First-principles data

## trigonal potassium hexafluorogermanate
DFT (r2SCAN) results
theoretical density: 3.50 g/cm3
energy relative to competing phases: -67 meV atom⁻¹
cohesive energy per atom: 4.21 eV atom⁻¹
measured: density 3.32 g/cm³

## strontium bismuth chloride (Sr₂BiCl) [R-3m]
hybrid DFT (HSE06) results
calculated band-gap energy: 1.15 eV

## NiHg [Pm-3m]
anisotropic Eliashberg theory in r2SCAN results
anisotropic Eliashberg T_c (r2SCAN): 0.0 K

## LiZnP [P63mc]
DFT (r2SCAN) results
theoretical density: 3.82 g/cm3
energy relative to competing phases: 42 meV atom⁻¹
cohesive energy per atom: 2.76 eV atom⁻¹

## potassium indium oxide (KInO₂) [R-3m]
DFT (r2SCAN) results
E_f: -1.82 eV atom⁻¹

## rubidium strontium arsenide (RbSrAs) [P4/nmm]
DFT (r2SCAN) results
magnetization M: 0.00 Bohr magnetons per atom

## KLiS [P4/nmm]
DFT (r2SCAN) results
E_f: -1.43 eV atom⁻¹

## hafnium gold hydride (Hf₂AuH₂) [I4/mmm]
DFT (r2SCAN) results
magnetization M: 0.00 Bohr magnetons per atom

## Ca2BiCl [R-3m]
hybrid DFT (HSE06) results
calculated minimum direct energy gap: 0.98 eV

## Sr₂SbH₂ [I4/mmm]
DFT (PBEsol) results
magnetization M: 0.00 Bohr magnetons per atom

## rubidium lead bromide (RbPbBr₃) [Cmcm]
r2SCAN+rVV10 results
electron band mass: 0.60 mₑ

## silver copper tantalum sulfide (AgCu₂TaS₄) [P-42m]
DFT (r2SCAN) results
high-frequency dielectric constant ε_∞ (r2SCAN): 5.46

## scheelite-type barium molybdate [I4₁/a]
DFT (r2SCAN) results
electron DOS mass: 4.61 mₑ
electron effective mass in the lightest direction: 2.29 mₑ
electron effective mass in the heaviest direction: 22.84 mₑ
interband spacing to the next-higher band at the electron band edge: 0.16 eV
hole density-of-states effective mass: 9.27 mₑ
m_h* along the lightest direction: 3.54 mₑ

## wurtzite-stannite copper magnesium tin sulfide, temperature: 300, bands: hse06, carriers: holes, doping: 19
r2SCAN's bands fitted to HSE06's (with spin-orbit coupling) results
input bandgap (HSE06+SOC): 1.54 eV

## zinc-blende ZnSe
r2SCAN+rVV10 results
static dielectric constant ε_0: 9.3
measured: static permittivity 9.1 (unclamped)

## potassium thallium oxide (KTlO₂) [R-3m]
DFT (r2SCAN) results
E_f: -1.18 eV atom⁻¹

## Cr3Si [Pm-3n]
anisotropic Eliashberg theory in PBEsol results
T_c obtained by solving the anisotropic Eliashberg equations: 0.2 K

## K4BeBi2 [R-3m]
hybrid DFT (HSE06) results
calculated band-gap energy: 1.11 eV

## Ba₂SbCl [R-3m]
r2SCAN+rVV10 results
V/N: 38.9 Å3/atom

## yttrium silver sulfide (YAgS₂) [R3m], element: Ag
PBEsol, harmonic results
lowest non-acoustic phonon frequency at Γ using the PBEsol functional (negative values denote imaginary modes): 30 1/cm
PBEsol maximum zone-center phonon frequency without the nonanalytic term: 336 1/cm
lowest cell-doubling zone-boundary phonon frequency from PBEsol (imaginary frequencies given as negative): 10 1/cm
most negative imaginary-mode wavenumber calculated with the PBEsol functional (0 if none): 0 1/cm
maximum lattice vibrational frequency at the PBEsol level: 355 1/cm
PBEsol mean phonon frequency ⟨ω⟩: 166 1/cm

## potassium lithium selenide (KLiSe) [P4/nmm]
DFT (r2SCAN) results
E_f: -1.41 eV atom⁻¹

## yttrium oxybromide (YOBr) [C2/m]
hybrid DFT (HSE06) results
calculated minimum direct energy gap: 5.62 eV

## potassium zinc antimonide (KZnSb) [P6₃/mmc]
DD-RSH-CAM with spin-orbit coupling results
calculated band-gap energy: 1.42 eV

## TmPt2Si2 [I4/mmm], (101) surface
DFT (r2SCAN) results
work function: 3.65 eV